Calculated properties

1. interstitial C at the coincidence interface of Pnma NiSi(010) with Ta-terminated WC-type TaN(0001), solute coverage 1 atom per 1.42 nm², 5:19 coincidence cell, 7.4° rotation, TaN strained 3.5% and -3%: RPBE (remark: the same calculation in r2SCAN missed its lab check; an idealized interface, with no sites tried inside the TaN; the conductor would break within itself first) Δ(2γ_int) per solute atom in the Rice-Wang model, solute on the TaN fracture surface (negative = embrittling) -1.07 eV
2. W segregated at the Σ7 (21-30)[0001] symmetric tilt grain boundary in hcp Ru, one solute per 0.61 nm² of boundary area: RPBE (remark: only its sign in r2SCAN was checked against measurements; the host has moments that may be an artifact) Rice-Wang strengthening energy per solute atom (positive = strengthening, negative = embrittling), solute left at its as-cleaved site 0.46 eV
3. Ru segregated at the Σ3 (112)[1-10] symmetric tilt grain boundary in fcc Cu, one solute per 0.63 nm² of boundary area: PBEsol (remark: only its sign in r2SCAN was checked against measurements) free-surface minus interface segregation energy per solute atom (Rice-Wang, negative = embrittling), with the most stable site on either fracture surface 0.11 eV
4. oxygen at the Σ5 (210)[001] symmetric tilt grain boundary in bcc molybdenum, one solute per 0.89 nm² of boundary area: RPBE (remark: only its sign in r2SCAN was checked against measurements) free-surface minus interface segregation energy per solute atom (Rice-Wang, negative = embrittling), with the most stable site on either fracture surface -2.32 eV
5. F at the Σ5 (001) twist grain boundary in fcc Rh, one solute atom per 0.72 nm²: PBEsol (remark: only its sign in r2SCAN was checked against measurements) free-surface minus interface segregation energy per solute atom (Rice-Wang, negative = embrittling), with the most stable site on either fracture surface -2.85 eV
6. C substituting for Si at the Σ5 (210)[001] symmetric tilt grain boundary in fluorite NiSi2, one solute atom per 1.30 nm²: r²SCAN (remark: not checked against measurements; the cut leaves faces that lie above the crystal's plain ones) free-surface minus interface segregation energy per solute atom (Rice-Wang, negative = embrittling), with the most stable site on either fracture surface 0.18 eV, change in ideal work of separation per area, solute in its most stable free-surface site on either side 0.02 J/m², E(solute at its most stable site on either fracture surface) − E(solute substituted in bulk NiSi2) -2.13 eV
7. P at the Cu/TiN coincidence phase boundary with (111) planes facing each other and N-terminated TiN, solute coverage 1 atom per 0.66 nm², 4:3 coincidence cell, 30° rotation, TiN strained -2.4% and -2.4%: RPBE (remark: the same calculation in r2SCAN missed its lab check; an idealized interface, with no sites tried inside the TiN) solute-induced change in the work of separation per solute atom in the Rice-Wang model, solute on the Cu side after fracture (negative = embrittling) -0.55 eV
8. C at the coincidence interface of Ir(111) with Si-terminated 3C-SiC(111), one solute atom per 0.77 nm², matched at 4:3 surface cells, rotated by 30°, SiC strained by 1.9% and 1.9%: RPBE (remark: the same calculation in r2SCAN missed its lab check; an idealized interface, with no sites tried inside the SiC; the conductor would break within itself first; includes a transfer of charge that parted faces wouldn't have) Δ(2γ_int) per solute atom in the Rice-Wang model, solute on the SiC fracture surface (negative = embrittling) -1.02 eV
9. N at the Σ11 (113)[1-10] symmetric tilt grain boundary in fcc Ir, one solute atom per 0.86 nm²: r²SCAN (remark: only its sign was checked against measurements) free-surface minus interface segregation energy per solute atom (Rice-Wang, negative = embrittling), with the most stable site on either fracture surface -2.89 eV, change in ideal work of separation per area, solute in its most stable free-surface site on either side -0.54 J/m²
10. substitutional Ni on Si sites at the (112)[1-10] symmetric tilt grain boundary of C11b-MoSi2, one solute per 0.82 nm² of boundary area: RPBE (remark: not checked against measurements) free-surface minus interface segregation energy per solute atom (Rice-Wang, negative = embrittling), with the most stable site on either fracture surface 0.42 eV
11. O interstitial at the coincidence-lattice interface between Al3Sc(111) and Ti(0001), interfacial solute density of one atom per 0.87 nm², 1:4 surface cells in coincidence at 0°, titanium layer strained by -1.6% and -1.6%: PBEsol (remark: the same calculation in r2SCAN missed its lab check; an idealized interface, with no sites tried inside the Ti; the conductor would break within itself first) solute-induced change in the work of separation per solute atom in the Rice-Wang model, solute on the Ti side after fracture (negative = embrittling) -1.48 eV
12. H at the coincidence interface of Mo(110) with Ta-terminated WC-type TaN(0001), one solute atom per 1.05 nm², matched at 15:14 surface cells, rotated by 0.4°, TaN strained by 1.4% and -0.7%: RPBE (remark: the same calculation in r2SCAN missed its lab check; an idealized interface, with no sites tried inside the TaN) solute-induced change in the work of separation per solute atom in the Rice-Wang model, solute on the Mo side after fracture (negative = embrittling) -0.57 eV